Calculated properties

Crystal & Symmetry & Case & Functional & Remark & Calculated electronic band gap [eV] \\
\hline
SrZnPF & No. 129 & - & DD-r²SCANH & - & 1.99 \\
Co2InS2 & No. 139 & - & PBEsol+DMFT & - & 0.00 \\
TaMn2B & No. 63 & - & LDA & - & 0.00 \\
PtZn3 & No. 139 & - & vdW-DF3-opt2 & - & 0.00 \\
Co2NiCuAl2In2 & No. 25 & (1+1) SL & AM05 & - & 0.00 \\
AlGaSe2Te & No. 160 & - & r2SCAN & doubtful & 0.41 \\
MnMoIr6 & P-6m2 & 1 + 1 superlattice & PBEsol+DMFT & - & 0.00 \\
Mg2Ag2AsP & No. 129 & (2+2) SL & HSE06 & - & 0.00 \\